Computed values

Calculations on a fluorine-on-oxygen substitution next to an aluminum-on-hafnium substitution in ordered Hf0.5Zr0.5O2 (#7) (polar orthorhombic phase, Hf and Zr in alternate (001) planes, charge +1, spin 1/2, on the O site with 2 Hf and 1 Zr at a mean 2.11 Å, about C1 symmetry, nucleus: Zr with 7 O at 2.02 to 2.43 Å, 2.43 Å from the atom with the most spin) with PBEsol on HSE06 geometries (remark: a lower, rearranged state exists; the isotropic part lacks core polarization) yield an anisotropic component (A∥ − A_iso)/2 of the ⁹¹Zr hyperfine tensor of 0.34 MHz.
With DD-PBE0 on HSE06 geometries, we obtain for an oxygen interstitial next to a chlorine-on-oxygen substitution in monoclinic zirconium oxide (charge -2, spin 1/2, on the O site with 3 Zr at a mean 2.09 Å, about C1 symmetry, nucleus: Zr with 7 O at 2.06 to 2.28 Å, 3.15 Å from the atom with the most spin) (remark: hardly checked against measurements for such a metal; the orbital term is left out, and may be large; the isotropic part lacks core polarization) an anisotropic component (A∥ − A_iso)/2 of the ⁹¹Zr hyperfine tensor of -5.90 MHz.
With HSE06, we obtain for Al on Si's site next to N on O's site in ZrSiO4 (I41/amd) (charge +3, spin 1/2, about C1 symmetry, nucleus: Zr with 8 O at 2.08 to 2.65 Å, 3.44 Å from the atom with the most spin) (remark: the isotropic part lacks core polarization) an anisotropic component (A∥ − A_iso)/2 of the ⁹¹Zr hyperfine tensor of -1.65 MHz.
With DD-PBE0 on HSE06 geometries, we obtain for a zirconium-on-aluminum substitution next to a magnesium-on-aluminum substitution in wurtzite aluminum nitride (#186) (charge -1, spin 1/2, about Cs symmetry, nucleus: Zr with 5 N at 1.99 to 2.73 Å, part of the defect and with the most spin) (remark: hardly checked against measurements for such a metal; the orbital term is left out, and may be large; the isotropic part lacks core polarization) an anisotropic component (A∥ − A_iso)/2 of the ⁹¹Zr hyperfine tensor of 19.1 MHz.